Within rev-vdW-DF2//r²SCAN+rVV10, the etch step (*O)2SiCl2 + HCl(g) + H2O(g) → (*O)SiCl3 + *OH + H2O(g) (HCl breaking the Si-O back bond, with H2O as the proton's relay; once the site has reacted with 1 HCl) on amorphous SiO₂ with a surface OH density of 4.1 nm⁻² (at the Si that starts bonded to O at 1.60, O at 1.61, Cl at 2.02 and Cl at 2.04 Å, whose 1.61 Å bond breaks, 1.45 nm² cell) (remark: r2SCAN+rVV10 missed its lab check on barriers; one patch of a glass that a learned potential made; one site of one small amorphous model; the surface is metastable, as it has a lower form) is found to have an activation energy from the adsorbed state of 0.90 eV, an energy of the transition state with respect to the infinitely separated reactants of -0.31 eV, a reverse activation energy relative to the adsorbed products of 0.39 eV and an overall activation barrier including desorption (largest uphill energy difference from any state to a later one) of 1.04 eV.